{"formula": "tin substituting for indium together with added fluorine near the amorphous HfO₂/amorphous In₂O₃ interface", "case": "6.6 Å deep in a-In₂O₃, measured from interface 1", "xc": "DFT-HSE06", "remark": "one site in one model; one charge is only metastable; the glass itself may hold the carrier; the passivant doesn't stay bonded at the defect; includes a wider rearrangement of the stack; involves a charge at which the stack's own anions bond to each other; this method missed its lab check", "defect level (+2/+1) above EV of a-In₂O₃ [eV]": 2.18}
{"formula": "the reaction CH2CHCH* → CH2CCH* + H* on Rh(100)", "xc": "rev-vdW-DF2", "dTS(C-H), breaking bond [angstrom]": 1.56, "transition-state imaginary-mode wavenumber with immobile slab atoms, sign dropped [1/cm]": 753, "net charge on the adsorbate at the saddle point (Bader partitioning) [e]": -0.31, "zero-point vibrational energy correction to the forward reaction barrier [eV]": -0.12}
{"formula": "Cl-terminated Ge(100)-(2×1) (one Cl per dimer atom)", "case": "recoil ejection of Ge from the surface, outward kick perpendicular to the surface on the Ge atom (4 Ge-Ge surface bonds, 3.28 Å below the top atom), 1.28 nm² supercell at 0 K", "xc": "RPBE on r²SCAN geometries", "remark": "the same calculation in r2SCAN missed its lab check on differences between elements' cohesive energies", "neutral Ge removal energy at frozen geometry [eV]": 6.02}
{"formula": "surface reaction COH_ads → OH_ads + C_ads at the Al/Ru-terminated (110) surface of RuAl", "xc": "optB88-vdW//rev-vdW-DF2", "remark": "the same calculation in rev-vdW-DF2 missed its lab check", "activation barrier relative to the adsorbed reactant [eV]": 0.80}
{"formula": "hydroxylated (001) face of anatase-phase TiO₂ bearing 4.7 terminal OH groups per square nanometer", "case": "C atom (in C4H12N2Ti; bonded to 3 H and N; one of 4 alike) of the adsorbed product of the step O-H* + O-Ti(NMe2)3* → (O)2Ti(NMe2)2* + HNMe2 (earlier: Ti(NMe2)4 binds at O-H and loses NMe2 as HNMe2), surface coverage 0.78 nm⁻²", "xc": "r²SCAN ΔSCF on r²SCAN+rVV10 geometries", "remark": "not checked against measurements; the real surface's full reconstruction is left out; the product may have lower forms", "shift of the C 1s binding energy relative to C bonded to 3 H and N in gaseous Ti(NMe2)4, mean over 8 alike atoms [eV]": 0.14, "initial-state part of the C 1s shift (relative to C bonded to 3 H and N in gaseous Ti(NMe2)4, a mean over 8 such atoms) [eV]": 1.14, "final-state (screening) part of the C 1s shift (relative to C bonded to 3 H and N in gaseous Ti(NMe2)4, a mean over 8 such atoms) [eV]": -1.00}
{"formula": "gaseous AlH(vinyl)", "case": "name: hydrido(vinyl)aluminium", "xc": "binary-encounter-Bethe (BEB) theory on G0W0 levels//ωB97X-D3(BJ)", "remark": "this method missed its lab check", "peak total electron-impact ionisation cross-section [Å²]": 9.42}
{"formula": "a Si vacancy with added 2 H near the interface of SiO2 on the polar faces of 4H-SiC", "case": "0.7 Å into the 4H-SiC from interface 1, the Si face, (0001), of 4H-SiC against SiO2", "xc": "DFT-r2SCAN", "remark": "one site in one model; this method missed its lab check", "equilibrium C-H bond length, charge state -1 [angstrom]": 1.094, "carbon–hydrogen harmonic stretching wavenumber, charge state -1 [1/cm]": 3046, "C-H stretch wavenumber with anharmonic correction, charge -1 [1/cm]": 2919, "harmonic C-D stretching-mode wavenumber in the -1 charge state [1/cm]": 2236, "anharmonic fundamental C–²H stretch wavenumber, charge state -1 [1/cm]": 2168}
{"formula": "gaseous Rh(allyl)(CO)", "case": "name: (allyl)(carbonyl)rhodium", "xc": "binary-encounter-Bethe (BEB) theory on G0W0 levels//ωB97X-D3(BJ)", "remark": "not checked against measurements", "total ionization cross section at an incident electron energy of 50 eV [Å²]": 17.9, "total ionization cross section at an incident electron energy of 70 eV [Å²]": 18.9, "total ionization cross section at an incident electron energy of 100 eV [Å²]": 18.5, "total ionization cross section at an incident electron energy of 200 eV [Å²]": 14.9, "total ionization cross section at an incident electron energy of 500 eV [Å²]": 8.93, "total ionization cross section at an incident electron energy of 1000 eV [Å²]": 5.45}
{"formula": "anatase polymorph of TiO₂ with 1 Mg and 1 W incorporated substitutionally at Ti sites for every 16 formula units", "case": "lowest-energy configuration found, zero stress, space group Pmm2", "xc": "r²SCAN+rVV10", "remark": "not checked against measurements", "⟨Ti–X⟩ bond length [angstrom]": 1.943, "shortest Ti–ligand distance [angstrom]": 1.855, "ECoN(Ti)": 5.9, "largest titanium shift from the ideal position [angstrom]": 0.11, "⟨Mg–X⟩ bond length [angstrom]": 2.028, "shortest Mg–ligand distance [angstrom]": 1.985}
{"formula": "amorphous In-Zn oxide (In:Zn = 5:1)", "case": "In atom (neighbours O at 2.08, 2.23, 2.24, 2.28 and 2.38 Å; H at 1.76 Å; nearest metal In at 3.06 Å; 1.76 Å from the defect) at interstitial H (charge -1; as H on metal; nearest metals In at 1.8 Å, In at 1.9 Å, In at 2.1 Å, Zn at 3.1 Å and In at 3.4 Å)", "xc": "LAK on r²SCAN geometries", "remark": "such values missed their lab check, which had only other elements; a learned potential made the glass; the structure isn't a minimum in HSE06; usually not the lowest form at this charge", "¹¹⁵In quadrupolar coupling constant C_Q [MHz]": -332, "electric-field-gradient (EFG) asymmetry η": 0.27}
{"formula": "bare (110) surface of In₀.₅Ga₀.₅As", "case": "etch step ClF3(g) → ClF (near the surface, with no covalent bond to it) + F (on 1 As) + F (on 1 In) (ClF3 breaking its Cl-F bond), simulation cell of 1.46 nm²", "xc": "r²SCAN+rVV10", "remark": "its k-points omit Γ, so the gap may be too wide; the alloy is an ordered stand-in", "E_HOMO (slab, before reaction, vs. vacuum) [eV]": -5.39, "position of the slab's lowest empty level prior to reaction, with the vacuum level set to zero [eV]": -3.75}
{"formula": "amorphous Ga-Zn mixed oxide with a molar Ga-to-Zn ratio of 1:2", "case": "O atom (neighbours Ga at 1.86 Å (which has 4 O), Ga at 1.90 Å (5 O), Zn at 1.96 Å (4 O); 3.1 Å from the defect) at an O vacancy holding two H (charge 0; as two H on metals; the missing O was bonded to 4 Zn; nearest metals Zn at 1.6 Å, Zn at 1.8 Å, Zn at 2.3 Å, Zn at 2.6 Å and Zn at 3.4 Å)", "xc": "r²SCAN ΔSCF", "remark": "not checked against measurements; a learned potential made the glass", "O 1s chemical shift in binding energy, referenced to the average of all O sites in the defect-free film [eV]": -0.50}
{"formula": "monoclinic hafnia", "sg": "P2₁/c", "case": "lutetium dopant on a hafnium site paired with a tantalum dopant on a hafnium site, charge 0, atom: Ta with 7 O at 1.91 to 2.21 Å, part of the defect", "xc": "PBEsol ΔSCF on r²SCAN geometries", "remark": "such values missed their lab check, which had only other elements; the frozen core may make Ta's shifts 10 to 20% too large", "Ta 4f BE shift referenced to the tantalum-on-hafnium defect with charge +1 [eV]": -0.29}
{"formula": "H transfer from adsorbed SiH₃CH₃ to the Mo/Si-terminated tetragonal MoSi₂(110) surface to give SiH₂CH₃* and H*", "xc": "RPBE//rev-vdW-DF2", "remark": "not checked against measurements", "reaction energy at infinite separation of the adsorbed species [eV]": -0.01}
{"formula": "O2 adsorbed on α-cristobalite SiO2(101) with 4.9 OCH3 per nm²", "case": "coverage 0.61 per nm², intact", "xc": "r²SCAN+rVV10", "remark": "at best metastable, as a reacted form is lower in r2SCAN+rVV10", "smallest interatomic distance between non-bonded adsorbate O and surface H atoms [angstrom]": 2.61, "largest change in oxygen-oxygen bond length on adsorption [angstrom]": 0.001}
{"formula": "MoS₂ (2H polytype, P63/mmc) containing 5.8×10²⁰ Br atoms per cm³ on 1.56% of its S lattice sites", "case": "bulk layered material, dopants in the neutral charge state, periodically repeated, pristine-host r2SCAN+rVV10 cell, Cs (m) point symmetry at the dopant site, without SOC", "xc": "LAK on r²SCAN+rVV10 geometries", "remark": "not checked against measurements; another form is close in energy, and other methods may prefer it", "ΔE_VBM (doped minus undoped, host cores aligned) [eV]": -0.012, "fraction of spectral weight preserved at the valence band edge [%]": 99, "VBM weight on Br [%]": 0.2, "VBM exchange splitting ΔEex (minority − majority) [eV]": 0.022, "ΔE_CBM (doped minus undoped, host cores aligned) [eV]": -0.023, "unfolded weight at the conduction band edge Ec [%]": 75}